When In substituting for Sc in NiAs-type ScTe in P63/mmc (1 in 18) is calculated with BEEF-vdW, the average DOS within approximately ±0.4 eV of the Fermi level is 0.842 states/eV per atom.
When Cs3Rb2I5 in C2/m is calculated with GGA-PBEsol, the effective mass of electrons is 0.33 m0.
When Sr substituting for Cs in CsCaHF2 in P4/mmm (1 in 8) is calculated with DFT-LDA (remark: doubtful: it includes the strain energy of another functional's geometry), the substitution energy E_sub is 1.58 eV.
When Hf₂NbC₃ in I4/mmm, #139 is calculated with PET-OMAD-S (machine-learned potential), the elastic modulus C44 is 132.3 GPa, the Poisson's ratio from the Hill-averaged bulk and shear moduli is 0.227, the vL (polycrystal) is 6.401 km/s, the speed of sound (shear waves, polycrystal) is 3.805 km/s and the Debye temperature from elastic constants is 551.2 K.
We ran vdW-DF-C09 on Sc₅Pt₄Ga in P4/mmm, #123 and found that its average DOS within approximately ±0.2 eV of the Fermi level is 0.613 states/eV per atom.
We ran r²SCAN on the Ti₂Ni₃Si₄(1 1 0) surface in Cmce, #64 (4.7 Å thick film) and found that its average DOS within approximately ±0.2 eV of the Fermi level is 0.699 states/eV per atom.
When the (100) surface of Co3Ag2Al in C2/m (4.1 Å film) is calculated with PBEsol+SOC, the net magnetization is 0.81 μB/atom.
We ran r2SCAN+D4+SOC on the (100) surface of Mg2InBi in Pmmn (10.6 Å film) and found that its computed bandgap is 0.00 eV.
We ran DFT-LDA on a P-for-S substitution (6-fold site) in AgBi₂S₃F in P2₁/m, #11 (substitution level 1/12) and found that its computed occupied-unoccupied gap is 0.000 eV.
When a neutral W-on-Ta antisite in TaW4 in I4/m (25-atom cell, Ta-rich) is calculated with r²SCAN, the formation energy E_f is 0.42 eV.
We ran HSE on the (010) surface of Y6C2PS3 in C2/m (5.6 Å film) and found that its computed bandgap is 0.00 eV.
When a P-for-Se substitution (site 1 of 2) in LaIr₄Se₈ in R3̄m, #166 (substitution level 1/16) is calculated with optB88-vdW (remark: doubtful: it includes the strain energy of another functional's geometry), the substitution energy E_sub is 0.04 eV.
We ran GGA-PBEsol on a neutral vacant Ge site (4-fold site) in Ca₂PtGe₂ in C2/m, #12 (30-atom cell, chemical potentials of the pure elements) and found that its formation energy E_f is 1.96 eV.
We ran GGA-PBEsol on Mg₄La₄ZnCd₃In₄ in P4̄3m, #215 and found that its volume is 24.8 Å3/atom.
When neutral Ag on the Au site (next to 8 Ag and 4 Au) in Au₃Ag₂ in I4/mmm, #139 (25 atoms/cell) is calculated with GGA-PBEsol, the average DOS within approximately ±0.4 eV of the Fermi level is 0.245 states/eV per atom.
We ran r2SCAN+D3(BJ) on the TaCuZn₂(1 1 0) surface in P4mm, #99 (5.9 Å thick film) and found that its average DOS within approximately ±0.2 eV of the Fermi level is 0.430 states/eV per atom.